Calculated properties

Q: What does r2SCAN meta-GGA give for Ca2AgSbS4 (Fmm2)?
A: The Bader volume averaged over Ag sites is 20.6 Å³, the Bader volume averaged over Ca sites is 13.3 Å³, the Bader volume averaged over Sb sites is 21.4 Å³ and the Bader volume averaged over S sites is 28.6 Å³.

Q: What does r2SCAN meta-GGA give for InZnAgF6 (#163)?
A: The Ag 4d electron count per atom (filled states) is 10, the centre of gravity of the occupied Ag 4d states with respect to the top of the valence band is -0.58 eV, the Zn 3d electron count per atom (filled states) is 10, the centre of gravity of the occupied Zn 3d states with respect to the top of the valence band is -4.55 eV, the In 5s electron count per atom (filled states) is 0.4 and the centre of gravity of the occupied In 5s states with respect to the top of the valence band is -6.64 eV.

Q: What does r2SCAN+U+rVV10 give for CrPbCs2Br6 (#139)?
A: The Bader volume averaged over Cs sites is 40.7 Å³, the Bader volume averaged over Pb sites is 23.7 Å³, the Bader volume averaged over Cr sites is 12.0 Å³ and the Bader volume averaged over Br sites is 38.7 Å³.

Task: estimate the r2SCAN meta-GGA result for DyCdGa (P-62m).
Answer: average Dy Bader charge 1.46 e, average Cd Bader charge -0.38 e and average Ga Bader charge -1.08 e